Calculated properties

compound & symmetry & case & method & remark & result \\
\hline
wurtzite aluminum nitride & #186 & Be_{Al}-Zr_{Al} associate, energetically preferred configuration in each charge state & DD-r2SCAN & not checked against measurements & relaxation volume (charge +1, Fermi level at the valence band top) 6.9 Å³; relaxation volume (charge +1, Fermi level at the conduction band bottom) 13.9 Å³; slope of the formation energy with tensile biaxial strain in the (001) plane (charge +1, Fermi level at the valence band top) -53 meV/%; slope of the formation energy with tensile strain under uniaxial stress along [100] (charge +1, Fermi level at the valence band top, minimum over orientations) -22 meV/%; slope of the formation energy with tensile strain under uniaxial stress along [100] (charge +1, Fermi level at the valence band top, maximum over orientations) -17 meV/% \\
Ru2Al3 & I4/mmm & free-standing 0.77 nm diameter [110] nanowire, 15 atoms per repeat, as Al9Ru6 & r²SCAN & this method missed its lab check on elements' work functions & work function 4.19 eV \\
gaseous Mg(EtCp)F & - & name: (ethylcyclopentadienyl)fluoromagnesium & binary-encounter-Bethe (BEB) theory on Hartree-Fock orbitals with an ωB97M-V threshold & not checked against measurements & total electron-impact ionization cross section at 10 eV 0.393 Å²; total electron-impact ionization cross section at 12 eV 1.15 Å²; total electron-impact ionization cross section at 15 eV 2.40 Å²; total electron-impact ionization cross section at 20 eV 6.06 Å²; total electron-impact ionization cross section at 30 eV 11.8 Å²; total electron-impact ionization cross section at 50 eV 16.9 Å² \\
OsAl & #221 & Ru_{Os} & r²SCAN & not checked against measurements & solution energy (against bulk Ru and bulk Os) -0.53 eV \\
a-Al2O3/bixbyite In2O3(001) & - & In atom (bonded to 4 O at 2.15 to 2.27 Å and 1 In at 2.82 Å; 2.2 Å from the defect's centre; 1.3 Å into the bixbyite In2O3 from the interface) at an O vacancy (charge 0; 0.1 Å into the amorphous Al2O3 from the interface) in a stack & r2SCAN ΔSCF on HSE06 geometries & atoms' shifts narrowly missed their lab check; one small model of the interface; includes a wider rearrangement of the stack & core-level In 3d binding-energy shift (relative to the mean line inside the bixbyite In2O3 without the defect) -0.08 eV \\
AlF2* → AlF* + F* on Pt(111) & - & - & RPBE//rev-vdW-DF2 & - & activation barrier from the adsorbed reactant 1.79 eV \\
amorphous In-Ga-Zn oxide (In:Ga:Zn = 4:1:1) & - & In atom (bonded to 5 O; 3.46 Å from the defect) at an O vacancy (charge 0; the missing O was bonded to 4 In; nearest metals In at 1.8 Å, In at 2.1 Å, In at 2.2 Å, In at 2.8 Å and In at 3.5 Å) & r²SCAN & such values missed their lab check, which had only other elements; a learned potential made the glass; includes a lasting rearrangement of the glass & quadrupole coupling C_Q of ¹¹⁵In 312 MHz; field-gradient asymmetry η 0.55 \\
carbon & #227 & Pt_{C}, charge -2, spin 1, about C3v symmetry, nucleus: Pt with 7 C at 1.89 to 2.52 Å, part of the defect and with the most spin & DD-PBE0 on HSE06 geometries & transition-metal guests' couplings missed their lab check; the ground state is unsure; the orbital term is left out, and may be large & axial ¹⁹⁵Pt hyperfine coupling b (A∥ = a + 2b) -226 MHz \\
bare Co(0001) & - & ordered monolayer of the carboxylic acid C12H25NO2 (R-COOH → RCOO* + ½ H2, R = 11-aminoundecyl), 3.81 molecules per nm², 1 per cell & BEEF-vdW on rev-vdW-DF2 geometries & this kind of calculation missed its lab check; such changes were mostly too negative & change in work function on coating -1.77 eV \\
hydroxylated monoclinic HfO2(-111) (2.3 terminal and 2.3 bridging OH per nm²) with OH replaced by F at 3.1 per nm² & - & recoil ejection of HfF from the surface, 22.6 eV kick of the HfF group as a whole away from the surface along its normal, attached through 5 Hf-O and 1 Hf-F bonds, Hf 1.85 Å below the topmost atom, 1.31 nm² cell at 0 K, one trajectory, fragment = kicked atoms with any co-departing ligands, minus dropped ones & r2SCAN molecular dynamics & may be off, as the trajectory didn't conserve energy well & rise of the departing fragment (at 113.8 fs) 3.52 Å; rise of the departing fragment (at 148.3 fs) 4.01 Å; rise of the departing fragment (at 179.8 fs) 4.52 Å; rise of the departing fragment (at 214.3 fs) 5.00 Å; rise of the departing fragment (at 256.3 fs) 5.51 Å \\
CoSi2 & Fm-3m & randomly placed In atoms on Si sites, 12.1 per 100 lattice sites, or 18% of the Si sites, atoms at rest, averaged over directions & r2SCAN + Kubo-Greenwood on PBEsol geometries & - & residual resistivity 81.6 μΩ cm; residual resistivity per defect concentration 6.8 μΩ cm per % of sites \\
amorphous Ga2O3 & - & Ga atom (bonded to 4 O; 2.68 Å from the defect) at interstitial H (charge +1; as a hydroxyl; nearest metals Ga at 2.5 Å, Ga at 2.5 Å, Ga at 2.7 Å, Ga at 2.9 Å and Ga at 3.1 Å) & HSE06 on r2SCAN geometries & such values missed their lab check; a learned potential made the glass & quadrupole coupling C_Q of ⁷¹Ga -19.3 MHz \\
V_O in a-In-Ga-Sn-O (In:Ga:Sn = 1:1:1) & - & average over 3 sites with 3 In + 1 Sn around the O site, EF at the CBM, relative to ½O2 & HSE06 & a learned potential made the glass; not checked against measurements & formation energy (charge +2) 2.28 eV \\
the aqueous equilibrium [In(C6H5N3)(H2O)5]³⁺ + C6H5N3 ⇌ [In(C6H5N3)2(H2O)4]³⁺ + H2O & - & ligand, in any protonation state: benzotriazole & ωB97M-V/SMD//B3LYP-D4 with 12 explicit outer waters & this method missed its lab check; the method's mean absolute error on like measurements is 2.5 log units & log10 of the binding constant at 25 °C 2.3; standard Gibbs energy of reaction at 25 °C -12.9 kJ/mol \\
a-In-Zn-O (cation ratio In:Zn = 2:1) & - & O atom (bonded to 3 In; 2.80 Å from the defect) at interstitial H (charge -1; as H on metal; nearest metals In at 1.9 Å, In at 2.0 Å, Zn at 2.5 Å, Zn at 2.8 Å and In at 3.0 Å) & LAK on r2SCAN geometries & such values missed their lab check; a learned potential made the glass; usually not the lowest form at this charge & quadrupole coupling C_Q of ¹⁷O 3.83 MHz \\
HfO2/SiO2 on Si(110) & - & O atom (bonded to 4 Hf at 2.11 to 2.35 Å; 2.1 Å from the defect's centre; 1.6 Å into the amorphous HfO2 from the SiO2/HfO2 interface nearest the channel's upper face) at an O vacancy (charge 0; 3.5 Å into the amorphous HfO2 from the SiO2/HfO2 interface nearest the channel's upper face) in a stack & r2SCAN ΔSCF on HSE06 geometries & atoms' shifts narrowly missed their lab check; one small model of the interface & core-level O 1s binding-energy shift (relative to the same atom without the defect) 0.09 eV \\
gaseous Mo(acac)3 & - & name: tris(acetylacetonato)molybdenum & ωB97M-V without VV10//ωB97X-D3(BJ) & not checked against measurements & mean static electronic polarizability 38.0 Å³ \\
SiH3SiHSiH3 adsorbed on Si-terminated tetragonal WSi2(112) precovered with 9.6 CO per nm² & - & 1.24 nm² cell & rev-vdW-DF2 & the surface itself rearranges; the layer rearranges into a lower form than its reference; the layer has a lower arrangement that the search missed; the search may have missed a lower arrangement of the layer; may include a further rebuilding of the surface; the layer is metastable & shortest bond from adsorbate Si to surface Si 2.42 Å; longest Si-H bond length within the adsorbate 1.50 Å; longest Si-Si bond length within the adsorbate 2.36 Å \\
a-InGaZnO (In:Ga:Zn = 1:1:4) & - & Zn atom (bonded to 4 O; 2.39 Å from the defect) at interstitial H (charge -1; as a hydroxyl; nearest metals Zn at 2.4 Å, Ga at 2.6 Å, Zn at 2.6 Å, Ga at 2.7 Å and Zn at 2.8 Å) & HSE06 on r2SCAN geometries & such values missed their lab check; a learned potential made the glass; the structure isn't a minimum in HSE06; it may ionize in a larger cell; metals trap two of the electrons, and in HSE06 such forms are almost never as stable as charge +1; includes a lasting rearrangement of the glass & quadrupole coupling C_Q of ⁶⁷Zn 15.8 MHz \\
c-BN:S (F-43m) with S_N on 3.12% of N sites, 2.7×10²¹ cm⁻³ & - & neutral dopants on a regular lattice, r2SCAN cell of the dopant-free crystal, SOC off & HSE06 on r2SCAN geometries & not checked against measurements & Fermi level above the conduction band edge (undoped host with as many electrons in jellium) 0.790 eV \\
Ru(0001) slab with an ordered (2×2) overlayer of O adatoms in threefold hcp positions (¼ monolayer) & - & N atom (bonded to 2 H and C, and to Ru of the surface) of intact adsorbed MeNH2, at a coverage of 0.99/nm² & r2SCAN ΔSCF on r2SCAN+rVV10 geometries & its lab check passed, but had no case like this & core-level N 1s binding energy (from the Fermi level, calibrated to one measured line) 399.76 eV \\
bare NiAl(110) & - & ordered monolayer of the thiol C18H38S (R-SH → RS* + ½ H2, R = octadecyl) & rev-vdW-DF2 & not checked against measurements; a small difference, which magnifies errors & reaction energy per added molecule (on going from 3.46 to 4.33 per nm², negative if favourable) -2.5 eV \\
amorphous Ga-Zn oxide (Ga:Zn = 5:1) & - & O atom (bonded to 2 Ga and 1 Zn; 2.40 Å from the defect) at an O vacancy holding one H (charge -1; as H on metal; the missing O was bonded to 3 Ga and 1 Zn; nearest metals Ga at 1.6 Å, Ga at 1.7 Å, Ga at 2.3 Å, Zn at 2.6 Å and Ga at 3.4 Å) & r²SCAN & not checked against measurements; a learned potential made the glass; metals trap two of the electrons; without the cell's charged background, about 0.2 eV higher per unit of positive charge; with the core hole its sign may differ & initial-state O 1s binding-energy shift (relative to its element's mean in the defect-free film) -0.53 eV; initial-state O 1s binding-energy shift (relative to the same atom without the defect) -0.15 eV \\
a free-standing (110) film of 6 cation layers cut from rutile (P42/mnm) TiO2 & - & 2×1 cell, bare, doped with 1 Sr for Ti and 1 O vacancy per 38 Å² cell, dopants in the second cation layer & r2SCAN+rVV10 & this method missed its lab check & segregation energy from the film's middle (negative if favorable) -0.412 eV per Sr \\